Crystal  System  Theory  Remark  Result
reaction SiOCH(CH3)2* → CH3CH(CH3)O* + Si* on Si/Ti-terminated C54-TiSi2(131) (axes a < b < c)  -  RPBE//rev-vdW-DF2  not checked against measurements  reaction energy (each species adsorbed separately) -0.62 eV
a-SiO2 (1 OH per 6 Si, Si36O75H6 supercell)  reaction Si-O + H2S → Si-SH + H-O of one molecule with one Si-O bond, a single typical 1.61 Å bond between the attacked Si (bound to 4 O) and the leaving O (bound to 2 Si, bond angle 150°)  r2SCAN on r2SCAN+rVV10 geometries  the same calculation in r2SCAN+rVV10 missed its lab check on reaction energies; the glass is a bond-switching model  reaction energy (from the free gas and the empty glass, negative if favourable) 1.97 eV
the reaction Ru(acac)2(CO)2* → Ru(acac)2(CO)* + CO* on Al/Ru-terminated RuAl(110)  acac: acetylacetonate  rev-vdW-DF2  this method puts whole depositions too far uphill  reaction energy (each species adsorbed separately) -1.42 eV
CHOH(ads) → CH(ads) + OH(ads) on η2-phase CuAl(001), Al/Cu-terminated, Miller indices referred to axes b < c < a  -  optB88-vdW//rev-vdW-DF2  not checked against measurements  reaction energy (each species adsorbed separately) -1.49 eV
Pt(111) surface reaction cyclo[CH2CH2CH2CHCH2CH2CHCH]* → 1,5-cyclooctadiene* + H*  cod: 1,5-cyclooctadiene  RPBE//rev-vdW-DF2  not checked against measurements  reaction energy (each species adsorbed separately) 0.13 eV
AlN(0001)-(2×2):H with N adatoms  reaction CH3(g) + H* → CH4(g) (abstraction by a radical) at a surface N adatom, periodic surface cell, 1.00 nm²  ωB97M-V//r2SCAN+rVV10  not checked against measurements  reaction energy (from the separated reactants to the separated products) 0.46 eV; reaction energy (from the separated reactants to the adsorbed products, before desorption) 0.37 eV; desorption energy of the gaseous product 0.09 eV
surface step CHC(O)O* + O* → CC(O)O* + OH* on the (100) face of iridium  -  optB88-vdW//rev-vdW-DF2  not checked against measurements  reaction energy (each species adsorbed separately) 0.29 eV
hydrogenated amorphous silicon carbide (a-SiC:H, 42 at.% H, Si40C44H60 cell)  reaction Si-Si + H2S → Si-SH + H-Si of one molecule with one Si-Si bond, at one 2.21 Å bond picked for a low transition state, with the attacked Si bonded to 1 H, 2 C and 1 Si, and the leaving Si to 3 C and 1 Si at angles of 88°, 100° and 115° to the bond  PBE0-D3(BJ) on r2SCAN+rVV10 geometries  the same calculation in r2SCAN+rVV10 missed its lab check on reaction energies; the glass is a bond-switching model; other bonds change too; the attacked bond doesn't fully break  reaction energy (from the free gas and the empty glass, negative if favourable) 0.90 eV
the reaction Si2H6* → SiH3SiH2* + H* on Co/Si-terminated CoSi(100) precovered with 0.6 iPr-dad per nm²  1.56 nm² cell, iPr-dad: 1,4-diisopropyl-1,4-diazabutadiene  optB88-vdW//rev-vdW-DF2  not checked against measurements; it may split as it lands  reaction energy (each species adsorbed separately) -0.53 eV
elementary step SiI2OH* + * → SiIOH* + I* on Mo5Si3(110) with Si termination  -  optB88-vdW//rev-vdW-DF2  not checked against measurements  reaction energy (each species adsorbed separately) -0.86 eV
the reaction CH3CH2OH* → CH3CHOH* + H* on Mo(110) precovered with 10.7 O per nm²  1.12 nm² cell  rev-vdW-DF2  not checked against measurements; the layer rearranges into a lower form than its reference; the layer has a lower arrangement that the search missed  reaction energy (each species adsorbed separately) 0.12 eV
reaction Al(Me-amd)(CH3)2* → Al(Me-amd)(CH3)* + CH3* on Al-terminated Ni2Al3(10-11)  Me-amd: N,N'-dimethylacetamidinate  r2SCAN+rVV10//rev-vdW-DF2  this method puts whole depositions too far uphill  reaction energy (each species adsorbed separately) -0.71 eV